{"compound": "gaseous WO2(OH)(OtBu)", "system": "name: (tert-butoxo)(hydroxo)dioxotungsten", "method": "PBE0-D3(BJ)//ωB97X-D3(BJ)", "remark": "not checked against measurements", "first vertical ionization energy [eV]": 10.43, "adiabatic IE [eV]": 9.76, "adiabatic electron affinity EA_ad [eV]": 0.90, "anion VDE [eV]": 2.31}
{"compound": "gaseous GaCl(OH)", "system": "name: chloro(hydroxo)gallium", "method": "ωB97M-V//ωB97X-D3(BJ)", "remark": "not checked against measurements", "first vertical ionization energy [eV]": 9.09, "adiabatic IE [eV]": 7.96, "vertical electron affinity (VEA) [eV]": 2.01, "adiabatic electron affinity EA_ad [eV]": 2.72, "anion VDE [eV]": 3.37}
{"compound": "gaseous MoO2Et", "system": "name: ethyldioxomolybdenum", "method": "r2SCAN-D4//ωB97X-D3(BJ)", "remark": "not checked against measurements", "first vertical ionization energy [eV]": 8.28, "adiabatic IE [eV]": 8.18, "vertical electron affinity (VEA) [eV]": 1.06, "adiabatic electron affinity EA_ad (anion undergoes rearrangement) [eV]": 2.60, "vertical detachment energy of the rearranged negative ion [eV]": 3.24}
{"compound": "gaseous GeMe2I2", "system": "name: diiododimethylgermane", "method": "PBE0-D3(BJ)//ωB97X-D3(BJ)", "remark": "not checked against measurements", "first vertical ionization energy [eV]": 8.84, "IE_ad (rearranged cation structure) [eV]": 8.56, "adiabatic electron affinity EA_ad [eV]": 1.29}
{"compound": "gaseous MoSCl3", "system": "name: trichlorosulfidomolybdenum", "method": "CCSD(T)//ωB97X-D3(BJ)", "remark": "not checked against measurements", "first vertical ionization energy [eV]": 8.29, "adiabatic IE [eV]": 8.16, "vertical electron affinity (VEA) [eV]": 2.65, "adiabatic electron affinity EA_ad [eV]": 3.08, "anion VDE [eV]": 3.24}
{"compound": "gaseous CoF", "system": "name: cobalt monofluoride", "method": "CCSD(T)//ωB97X-D3(BJ)", "remark": "not checked against measurements; a ground state's spin is unsure", "first vertical ionization energy [eV]": 8.64, "adiabatic IE [eV]": 8.56, "vertical electron affinity (VEA) [eV]": 1.57, "adiabatic electron affinity EA_ad [eV]": 1.60}
{"compound": "gaseous Mo(NtBu)2", "system": "name: bis(tert-butylimido)molybdenum", "method": "PBE0-D3(BJ)//ωB97X-D3(BJ)", "remark": "not checked against measurements; a ground state's spin is unsure", "first vertical ionization energy [eV]": 6.28, "adiabatic IE [eV]": 6.14, "vertical electron affinity (VEA) [eV]": 0.90, "adiabatic electron affinity EA_ad [eV]": 1.31}
{"compound": "gaseous HfO2", "system": "name: hafnium dioxide", "method": "B2GP-PLYP-D3(BJ)//ωB97X-D3(BJ)", "remark": "not checked against measurements", "first vertical ionization energy [eV]": 9.40, "vertical electron affinity (VEA) [eV]": 1.97, "adiabatic electron affinity EA_ad [eV]": 2.05, "anion VDE [eV]": 2.12}
{"compound": "gaseous AlCl(OH)2", "system": "name: chlorodihydroxoaluminium", "method": "r2SCAN-D4//ωB97X-D3(BJ)", "remark": "not checked against measurements", "first vertical ionization energy [eV]": 11.13, "adiabatic IE [eV]": 10.76, "adiabatic electron affinity EA_ad [eV]": 0.57, "anion VDE [eV]": 1.87}
{"compound": "gaseous SbH2(SiMe3)", "system": "name: dihydrido(trimethylsilyl)antimony", "method": "B2GP-PLYP-D3(BJ)//ωB97X-D3(BJ)", "remark": "not checked against measurements", "first vertical ionization energy [eV]": 8.46, "adiabatic IE [eV]": 7.80}
{"compound": "gaseous SnH2(iPr)", "system": "name: dihydrido(isopropyl)tin", "method": "CCSD(T)//ωB97X-D3(BJ)", "remark": "not checked against measurements", "first vertical ionization energy [eV]": 7.65, "adiabatic IE [eV]": 6.95, "vertical electron affinity (VEA) [eV]": 1.23, "adiabatic electron affinity EA_ad [eV]": 1.83, "anion VDE [eV]": 2.23}
{"compound": "gaseous TaH2F3", "system": "name: trifluorodihydridotantalum", "method": "r2SCAN-D4//ωB97X-D3(BJ)", "remark": "not checked against measurements", "first vertical ionization energy [eV]": 11.55, "IE_ad (rearranged cation structure) [eV]": 8.94, "vertical electron affinity (VEA) [eV]": 0.54, "adiabatic electron affinity EA_ad [eV]": 1.21, "anion VDE [eV]": 2.25}
{"compound": "gaseous SrH", "system": "name: strontium monohydride", "method": "ωB97M-V//ωB97X-D3(BJ)", "remark": "not checked against measurements", "first vertical ionization energy [eV]": 5.22, "adiabatic IE [eV]": 5.18, "vertical electron affinity (VEA) [eV]": 0.80, "adiabatic electron affinity EA_ad [eV]": 0.85, "anion VDE [eV]": 0.87}
{"compound": "gaseous Fe(CO)3(SMe2)", "system": "name: tricarbonyl(dimethyl sulfide)iron", "method": "ωB97M-V//ωB97X-D3(BJ)", "remark": "not checked against measurements; a ground state's spin is unsure", "first vertical ionization energy [eV]": 6.86, "adiabatic IE [eV]": 6.30, "adiabatic electron affinity EA_ad [eV]": 1.01}
{"compound": "gaseous TaH2F2", "system": "name: difluorodihydridotantalum", "method": "CCSD(T)//ωB97X-D3(BJ)", "remark": "not checked against measurements", "first vertical ionization energy [eV]": 8.33, "adiabatic IE [eV]": 8.07, "vertical electron affinity (VEA) [eV]": 0.35}
{"compound": "gaseous nPrCOOH", "system": "name: butyric acid", "method": "r2SCAN-D4//ωB97X-D3(BJ)", "remark": "this method's mean absolute error is over its lab check's limit", "first vertical ionization energy [eV]": 10.12}
{"compound": "gaseous As(SH)3", "system": "name: tris(sulfanyl)arsine", "method": "ωB97M-V//ωB97X-D3(BJ)", "remark": "not checked against measurements", "first vertical ionization energy [eV]": 9.00, "adiabatic IE [eV]": 8.76, "adiabatic electron affinity EA_ad [eV]": 0.90, "anion VDE [eV]": 2.78}
{"compound": "gaseous TiEtCl2", "system": "name: dichloro(ethyl)titanium", "method": "PBE0-D3(BJ)//ωB97X-D3(BJ)", "remark": "not checked against measurements", "first vertical ionization energy [eV]": 7.82, "adiabatic IE [eV]": 7.60, "vertical electron affinity (VEA) [eV]": 0.86, "adiabatic electron affinity EA_ad (anion undergoes rearrangement) [eV]": 1.41, "vertical detachment energy of the rearranged negative ion [eV]": 1.87}
{"compound": "gaseous SeHPh", "system": "name: hydrido(phenyl)selenium", "method": "r2SCAN-D4//ωB97X-D3(BJ)", "remark": "not checked against measurements", "first vertical ionization energy [eV]": 7.98, "adiabatic IE [eV]": 7.93}
{"compound": "gaseous TiCpMe", "system": "name: (cyclopentadienyl)(methyl)titanium", "method": "B2GP-PLYP-D3(BJ)//ωB97X-D3(BJ)", "remark": "not checked against measurements", "first vertical ionization energy [eV]": 6.29, "adiabatic IE [eV]": 6.20}
{"compound": "gaseous SiHFI", "system": "name: fluoroiodosilyl radical", "method": "PBE0-D3(BJ)//ωB97X-D3(BJ)", "remark": "not checked against measurements", "first vertical ionization energy [eV]": 8.79, "vertical electron affinity (VEA) [eV]": 1.43, "adiabatic electron affinity EA_ad [eV]": 2.26, "anion VDE [eV]": 2.84}
{"compound": "gaseous PtI2", "system": "name: platinum diiodide", "method": "B2GP-PLYP-D3(BJ)//ωB97X-D3(BJ)", "remark": "not checked against measurements; includes a large, rough spin-orbit shift", "first vertical ionization energy [eV]": 9.28}
{"compound": "gaseous ZrEtCl", "system": "name: chloro(ethyl)zirconium", "method": "r2SCAN-D4//ωB97X-D3(BJ)", "remark": "not checked against measurements; a ground state's spin is unsure", "first vertical ionization energy [eV]": 6.54, "adiabatic IE [eV]": 6.38, "vertical electron affinity (VEA) [eV]": 0.60, "adiabatic electron affinity EA_ad [eV]": 0.70}
{"compound": "gaseous ZrEtCl3", "system": "name: trichloro(ethyl)zirconium", "method": "r2SCAN-D4//ωB97X-D3(BJ)", "remark": "not checked against measurements", "first vertical ionization energy [eV]": 9.48, "adiabatic IE [eV]": 8.70, "vertical electron affinity (VEA) [eV]": 0.55, "adiabatic electron affinity EA_ad [eV]": 1.12, "anion VDE [eV]": 1.68}
{"compound": "gaseous BaBr", "system": "name: barium monobromide", "method": "PBE0-D3(BJ)//ωB97X-D3(BJ)", "remark": "not checked against measurements", "first vertical ionization energy [eV]": 5.01, "adiabatic IE [eV]": 5.01, "vertical electron affinity (VEA) [eV]": 0.91, "adiabatic electron affinity EA_ad [eV]": 0.97, "anion VDE [eV]": 0.96}
{"compound": "gaseous In(NMe2)2", "system": "name: bis(dimethylamido)indium", "method": "r2SCAN-D4//ωB97X-D3(BJ)", "remark": "not checked against measurements", "first vertical ionization energy [eV]": 6.75, "vertical electron affinity (VEA) [eV]": 1.40, "adiabatic electron affinity EA_ad [eV]": 1.89, "anion VDE [eV]": 1.91}
{"compound": "gaseous SnCl3(NH2)", "system": "name: amidotrichlorotin", "method": "ωB97M-V//ωB97X-D3(BJ)", "remark": "not checked against measurements", "first vertical ionization energy [eV]": 10.72, "adiabatic IE [eV]": 9.71, "vertical electron affinity (VEA) [eV]": 0.59, "adiabatic electron affinity EA_ad [eV]": 2.02, "anion VDE [eV]": 3.55}
{"compound": "gaseous OsO4", "system": "name: osmium tetroxide", "method": "PBE0-D3(BJ)//ωB97X-D3(BJ)", "first vertical ionization energy [eV]": 12.64}
{"compound": "gaseous ZrCl3(OMe)", "system": "name: trichloro(methoxo)zirconium", "method": "ωB97M-V//ωB97X-D3(BJ)", "remark": "not checked against measurements", "first vertical ionization energy [eV]": 11.36, "adiabatic IE [eV]": 10.55, "vertical electron affinity (VEA) [eV]": 0.27, "adiabatic electron affinity EA_ad [eV]": 1.04, "anion VDE [eV]": 1.92}
{"compound": "gaseous InH2(PH3)", "system": "name: dihydrido(phosphine)indium", "method": "B2GP-PLYP-D3(BJ)//ωB97X-D3(BJ)", "remark": "not checked against measurements", "first vertical ionization energy [eV]": 6.64, "adiabatic IE [eV]": 5.76, "vertical electron affinity (VEA) [eV]": 0.62, "adiabatic electron affinity EA_ad [eV]": 1.14, "anion VDE [eV]": 1.67}
{"compound": "gaseous Si(nPr)Cl3", "system": "name: trichloro(propyl)silane", "method": "CCSD(T)//ωB97X-D3(BJ)", "remark": "not checked against measurements", "first vertical ionization energy [eV]": 11.10, "adiabatic IE [eV]": 10.17, "anion VDE [eV]": 2.45}
{"compound": "gaseous GaH2(NHMe)", "system": "name: dihydrido(methylamido)gallium", "method": "ωB97M-V//ωB97X-D3(BJ)", "first vertical ionization energy [eV]": 8.89}